Calculated properties

compound  space group  case  method  result
tetragonal GaNi2Mo  #123  -  MACE-MPA-0 (machine-learned potential)  cell volume per atom 13 Å³ per atom
MgNiO2  Pmmm  -3% uniaxial strain along [001]  HSE  theoretical energy band gap 4.7 eV